Simulation summary

Compound; Space group; Case; Theory; Remark; WF [eV]
Ni2AuIn2; P4/mbm; (100) surface, 13.7 Å film; PBEsol; -; 4.31
CaMgGa2; Fm-3m, no. 225; (1 1 0)-oriented surface, slab thickness = 9.8 Å; HSE06; doubtful; 3.25
PtPd2Te6; R-3; (10-10) surface, 8.1 Å film; HISS; -; 5.03
LaCoPO; -; film with its surfaces parallel to the (100) planes, thickness: approx. 10 Å; PBEsol; -; 3.67
NiAu2Zn3; P4/mmm; (110) surface, 8.5 Å film; r²SCAN; -; 4.86
CoNiCu; P4mm, no. 99; (1 1 0)-oriented surface, slab thickness = 6.9 Å; LDA; -; 5.10
Cr2Hf2C3; C2/m; (001) surface, 14.5 Å film; r²SCAN; doubtful; 4.00
Ru5Ir4; I4/mmm; (100) surface, 4.0 Å film; PBEsol; -; 4.61
YIr2B2; Fddd, no. 70; (0 1 0)-oriented surface, slab thickness = 4.6 Å; HSE12; -; 4.57
PtNi2Si4; R-3m, no. 166; (11-20)-oriented surface, slab thickness = 7.3 Å; HSE06; -; 4.99
SnO; -; N substitutional on O (N_O) in a sheet, 5.56% N-doped; LDA; -; 5.25
Hf3TiP4; -; film with its surfaces parallel to the (11-20) planes, thickness ≈ 7 Å, As substituted for the outermost P; r²SCAN; -; 4.13